r²SCAN run on Ge-I, C-O pair (C_Ge–O_i), at the measured lattice, charge 0, atom: Ge with 1 O at 1.77 Å, 1 C at 2.05 Å and 2 Ge at 2.49 Å, 1.8 Å from the defect finished: Ge Bader charge q (ground state) = 0.91 e, Δq_Bader(Ge) relative to the pristine bulk = 0.91 e